Simulation summary

MnP-type PdSn
functional: PBEsol+DMFT
computed band-gap energy: 0.00 eV
observed: band gap = 0 eV (B31, a metal, no gap)

Sc4ZrN5 in I4/m, on the lattice of Y4ZrN5
functional: HSE06 hybrid DFT
computed band-gap energy: 0.00 eV

Zr3S3Se2Te in P3m1
functional: GFN1-xTB (tight binding)
computed band-gap energy: 0.00 eV

ScAgSn2Se4 in P1, triclinic
functional: r2SCAN meta-GGA
computed band-gap energy: 0.59 eV

HfZr2NiSi4 in Pm, monoclinic, with the lattice vectors of HfTi2NiSi4
functional: r2SCAN meta-GGA
computed band-gap energy: 0.00 eV

In2Ga2P3Sb in Cm, monoclinic, biaxially strained by -1.5% in the (010) plane
functional: DFT (PBEsol)
computed band-gap energy: 0.00 eV

ordered Zn0.25Hg0.75P2 in C2/m, monoclinic, biaxially strained by +1.5% in the (100) plane
functional: HSE06+D3(BJ)
computed band-gap energy: 0.00 eV

Sr4Te3 in R-3m, rhombohedral
functional: DFT (PBEsol)
computed band-gap energy: 0.00 eV

CuFe2IO6 in R3
functional: HSE06 hybrid DFT
remark: not the ground state
computed band-gap energy: 1.30 eV

Na2Li2TiS2O2 in C2/m, monoclinic
functional: TASK
computed band-gap energy: 0.62 eV

Ba2AgHg4Sb3 in P-4m2, tetragonal
functional: r2SCAN meta-GGA
computed band-gap energy: 0.00 eV

Na3TaSe4 in I-42m, tetragonal, with the lattice vectors of Na3TaS4
functional: SCAN0
computed band-gap energy: 4.10 eV

InGaTe3 in P6_1, hexagonal
functional: HSE06 hybrid DFT
computed band-gap energy: 1.48 eV

silicon pyrophosphate (SiP2O7) in P6_3/m, hexagonal
functional: HSE06@PBE
computed band-gap energy: 8.13 eV

InGa4P4Sb in Imm2, +2% biaxial strain in the (001) plane, other dimensions held
functional: HSE06 hybrid DFT
computed band-gap energy: 0.75 eV

MgPb3Se4 in P-43m, cubic
functional: r2SCAN meta-GGA
computed band-gap energy: 1.04 eV